First-principles data

| formula | system | method | remark | result |
|---|---|---|---|---|
| bare GaN(10-10) | Ge atom (in GeH3; bonded to 3 H, and to N of the surface) of reacted GeH4 (split into GeH3 (on N) and H (on Ga)), coverage 1.01 per nm² | PBEsol ΔSCF on r2SCAN+rVV10 geometries | not checked against measurements; a 3p hole stands in for the 3d one; other products may be lower | ΔBE(Ge 3d5/2) vs. gas-phase GeH4 (reference Ge bonded to 4 H) -0.87 eV |
| clean (111) surface of copper | Ge atom (bonded to 4 N) of intact adsorbed Ge(NMe2)4, adsorbed at an areal density of 1.14/nm² | RPBE ΔSCF on r2SCAN+rVV10 geometries | not checked against measurements; a 3p hole stands in for the 3d one; the hole is probably overscreened in this small cell | core-level Ge 3d5/2 binding-energy shift (relative to Ge bonded to 4 N in gaseous Ge(NMe2)4, after adding the adsorbate-free surface's work function) 0.57 eV |
| bare monoclinic HfO2(001) | Ge atom (in GeH3; bonded to 3 H, and to O of the surface) of reacted GeH4 (split into GeH3 (on O) and H (on Hf)), coverage 0.95 per nm² | r2SCAN ΔSCF on r2SCAN+rVV10 geometries | not checked against measurements; the surface is metastable, as it has a lower form; a 3p hole stands in for the 3d one; other products may be lower | ΔBE(Ge 3d5/2) vs. gas-phase GeH4 (reference Ge bonded to 4 H) -0.23 eV; Ge 3d5/2 CLS in the initial-state approximation, relative to Ge bonded to 4 H in an isolated GeH4 molecule 1.27 eV; screening contribution to the Ge 3d5/2 binding energy shift with respect to Ge bound to 4 H atoms in gaseous GeH4 -1.50 eV |